Simulation summary

With vdW-DF-cx, we obtain for C15 V2Zr a density of states within about 0.2 eV of the Fermi level of 2.024 states/eV per atom.